First-principles data

crystal & symmetry & theory & calculated E_g^dir [eV] & expt. \\
\hline
ClKO4 & No. 88 & DFT-r2SCAN & 6.55 & ClKO4 (Pnma): band gap 6.0 eV (approximate value) \\